Simulation summary

DFT (PBEsol) gives a neutral Co-on-Mg antisite in MgCo6GaC2 (space group Fm-3m) (40-atom cell, from the pure elements) a formation energy E_f of 1.46 eV.